Computed values

At the r2SCAN level, substitutional N on the C site at the Si core of the basal 90° Shockley partial dislocation in silicon carbide (P6$_{3}$mc) (4H polytype, Burgers vector 1/3⟨1-100⟩, line along ⟨11-20⟩, glide plane (0001), core structure: glide set, with the single-period reconstruction, one defect per 12.3 Å of line) (remark: this method missed its lab check in Si; the clean core has a lower form, which was corrected for) shows an E$_{b}$ to the dislocation (q = +1, E$_{b}$ > 0 attractive) of 0.26 eV.

According to PBEsol, polar orthorhombic (Pca21) HfO2 with Y on 3.12% of the cation sites and H on 1.56% of the anion sites (stress-free, one quasi-random Hf31YO63H cell, lowest unconstrained path found for polarization reversal in 32 formula units) (remark: not checked against measurements) has a ferroelectric switching barrier of 60.4 meV per formula unit.

According to optB88-vdW//rev-vdW-DF2, CF3C(O)2CC(CF3)O adsorbed on Ir(100) (remark: the same calculation in rev-vdW-DF2 missed its lab check) has a formation energy referenced to gas-phase H$_{2}$O, CH$_{4}$, HF and H$_{2}$ of 8.91 eV.

According to ωB97X-D3(BJ), the reactant complex of the gas-phase reaction MoO2(acac)2 + cyclo[NHSiH2NHSiH2] → MoO2(NHSiH2NHSiH2OC(CH3)(CHC(O)(CH3)))(acac) (singlet; second reactant: a molecular model of a silazane ring of two Si; surface modeled: silicon nitride; acac: acetylacetonate) has a Hirshfeld fragment charge (first reactant) of 0.10 e.

At the HSE06//r2SCAN+rVV10 level, the clean (2×2) adatom-reconstructed Si(111) surface, with rest atoms, after uptake of 1.3 Br atoms/nm² (1.53 nm² supercell) (remark: r2SCAN+rVV10 missed its lab check on level shifts) shows a highest occupied energy level in the top half of the slab with respect to vacuum of -4.95 eV and a vacuum-referenced CBM projected on the upper half of the slab of -4.43 eV.

At the rev-vdW-DF2 level, CH$_{3}$CHCH$_{2}$* → CH$_{3}$CHCH* + H* on D0₂₃-ZrAl$_{3}$(110), Al-terminated shows a length of the breaking C-H bond in the transition state of 1.55 Å, a rigid-slab imaginary frequency at the first-order saddle point, given as a positive number of 653 1/cm, a Bader charge on the adsorbate in the transition state (net) of -1.48 e and a ΔE$_{ZPE}$‡ for the forward reaction of -0.17 eV.

At the RPBE on rescaled r2SCAN geometries level, a freestanding (11-20) thin film (t = 0.63 nm) of Pd$_{2}$Al$_{3}$ (P-3m1) (3-layer slab at 300 K, current in the [0001] direction) (remark: not checked against measurements) shows a ballistic-limit G/W of 5.93 G₀/nm, a ballistic conductance per unit area of 0.716 ×10¹⁵ S/m², a ballistic G/A as a fraction of the bulk value of 1.57 and a σ/σ$_{bulk}$ (same constant τ) of 1.32.

According to RPBE//rev-vdW-DF2, the reaction AlCl3* + CuI* → AlCl3I* + Cu* on Al/Cu-terminated η2-CuAl(001) (axes b < c < a) (remark: this method puts whole depositions too far uphill) has a reaction energy for separately adsorbed reactants and products of 0.91 eV.

At the rev-vdW-DF2 level, CH$_{3}$CCH$_{2}$N(CH$_{3}$)CH$_{3}$* dissociation to N(CH$_{3}$)$_{2}$* + CH$_{3}$CCH$_{2}$* on NiAl(100)-Al (remark: this method missed its lab check) shows an E$_{TS}$ − E$_{IS}$, with the adsorbed reactant as initial state of 0.77 eV.

According to PBEsol ΔSCF on r2SCAN+rVV10 geometries, an N atom (in C9H17N2O3Zr; bonded to 2 C and Zr, and to Zr of the surface; one of 2 alike) of the adsorbed product of the step O-Zr(C5H5)(NMe2)2* + O3 → O-Zr(C5H5)(NMe2)(NMeCH2-OOOH)* (earlier: ZrCp(NMe2)3 binds at O-H and loses NMe2 as HNMe2) on hydroxyl-covered monoclinic ZrO$_{2}$(-111) with a bridging OH density of 4.5 × 10¹⁴ cm⁻² (adsorption density 0.75 nm⁻²) (remark: not checked against measurements; the product may have lower forms) has a ΔBE N 1s vs. isolated ZrCp(NMe2)3 molecule (N bonded to 2 C and Zr, 3-atom average) of -0.11 eV.

At the r2SCAN level, Te-substituted BP (F-43m, P-site dopant fraction 3.12%, dopant concentration 1.3×10²¹ cm⁻³) (neutral dopants in a periodic supercell, undoped r2SCAN lattice parameters) (remark: not checked against measurements) shows a difference in Fermi level depth in the conduction band (with SOC minus without, undoped host, rigid bands, equal electron count) of 0.000 eV.

At the LAK with a full core hole on r2SCAN geometries level, an O atom (neighbours Zn at 1.94 Å (which has 5 O), Zn at 1.95 Å (4 O), Zn at 1.98 Å (4 O), Ga at 2.24 Å (5 O)) in amorphous phase of In-Ga-Zn-O with 2:1:3 cation stoichiometry (pristine, quenched model 5, 1 eV broadening, energies calibrated against the measured ZnO peak) (remark: not checked against measurements; a learned potential made the glass) shows an O K-edge XAS peak cross-section (1st of 2 peaks) of 1.26 Mb and a maximum cross-section σ$_{max}$ of O K-edge absorption peak 2 of 2 of 0.52 Mb.

According to r2SCAN+rVV10, a Si dangling bond back-bonded to three O atoms near the SiO$_{2}$/Si(001) interface (3.1 Å into the amorphous SiO2 from interface 1, total charge 0, reaction: Si• + HF → Si-F + H) (remark: one path at one site in one model; the products have a lower arrangement; not checked against measurements) has an energy of the transition state relative to the final state of 1.62 eV and a ΔE = E$_{final}$ − E$_{initial}$ of -0.76 eV.

At the ωB97M-V/C-PCM//B3LYP-D4 level, Si–O bond cleavage in Si(OH)F$_{2}$-OSiH$_{3}$ (a cluster model of SiO$_{2}$) by H$_{3}$PO$_{4}$ in aqueous solution (with 3 extra explicit water molecules and 1 M etchant, via an associative route) (remark: this method missed its lab check) shows a Gibbs free energy of the first intermediate (adduct) relative to the separated reactants at 25 °C of 20.6 kJ mol⁻¹ and a Gibbs free energy of the product complex relative to the separated reactants at 25 °C of 25.5 kJ mol⁻¹.

According to HSE06, the complex formed by N at the O position and Zn at the In position in bixbyite indium oxide (charge +3, spin 1/2, on the In site with 6 O at a mean 2.19 Å, about C1 symmetry, nucleus: In with 6 O at 2.11 to 2.36 Å, 3.43 Å from the atom with the most spin) has a ¹¹⁵In nuclear quadrupole coupling constant of 255 MHz, an asymmetry parameter η of 0.26, a spin density integrated over the atom's Voronoi cell of 0.005 electrons, a s-orbital spin population in the atom's PAW sphere of 0.001 electrons, a p-orbital spin population in the atom's PAW sphere of 0.002 electrons and an atomic d spin population ρ$_{d}$ (PAW sphere) of 0.002 electrons.

According to r2SCAN with HSE06 band edges, Cr at the Ga position in luzonite Ga$_{0.75}$Al$_{0.25}$As (alloy with ordered site occupancies) (remark: this method missed its lab check) has a maximum stable charge state, q$_{max}$ of 1 e.